Calculated properties

Formula	Symmetry	Case	Functional	Remark	Electron effective mass [electron masses]
Sn2PtSe4S2	C2/m	-	HSE06+D3	-	0.36
cesium beryllium phosphide (Cs4BeP2)	R-3m	-	HLE16	-	0.45
Zr3Pd4P2As2	I-42m	-	rSCAN	-	0.51
gallium tin iodide (Ga2SnI6)	R3	2D sheet, 2-layer	HISS	doubtful	0.66
intermetallic Ti2Pd2GaBi	I-42d	-	TASK	-	1.00
SiBiTe3	P-31m	-	PBEsol+D3	doubtful: the gap is so narrow that the bands may be inverted	0.16
strontium calcium magnesium chloride (Sr2CaMgCl8)	Immm	-	r2SCAN	-	0.59
Mg2HgZnSe4	I-4	-	HSE06	-	0.16
CaSe2O5	C2/c	-	HSE06	-	2.58
AlIn2B3P3Sb3	P31m	-	PBEsol	-	0.27
Al2CS	I-42d	-	PBEsol	-	0.32
Sb2S3	P-1	2D sheet, 1-layer-thick film	HSE12s	-	0.62
HfZrTiS3Se3	R3	-	r²SCAN+D3(BJ)	-	0.66
Cs2CaCl2I2	I4/mmm	-	HSE03	-	0.34
Si2OSe3	C2/m	-	r²SCAN+D3(BJ)	-	0.82
BZrN2Cl	I-4m2	-	LDA	-	1.23
InSiTe3	P-31m	sheet, 1 layer	rev-vdW-DF2	-	0.34
alpha-ZrNCl	Pmmn	sheet, 1 layer	LDA	-	0.32
indium gallium aluminum arsenide (InGa5Al2As8)	C2	-	r2SCAN	-	0.08
Pb2Bi2S5	P-3m1	-	r²SCAN+rVV10	-	0.25
Ga2SiGeO6	P31m	-	HSE06	-	0.32
cesium magnesium silver sulfide (CsMgAgS2)	Cmme	-	r²SCAN-L	doubtful	0.48
Ge4Bi3SbS4Te6	Cm	-	r²SCAN+rVV10	doubtful	0.25
lithium tin oxide (Li4SnO4)	Cmcm	-	LDA	-	0.51